HSE06@PBE predicts that Al$_{3}$Ga$_{4}$As$_{7}$ [No. 1] has a computed band gap E$_{g}$ of 1.80 eV.
LAK gives Ca6SnSiO2 [P4/mmm] a computed band gap E$_{g}$ of 0.15 eV.
r2SCANh gives CaMgAg4Si2S8 [Amm2] a computed band gap E$_{g}$ of 2.56 eV.
TASK predicts that HfGeN2O [Cc] (-1.5% biaxial strain in the (001) plane) has a computed band gap E$_{g}$ of 5.09 eV.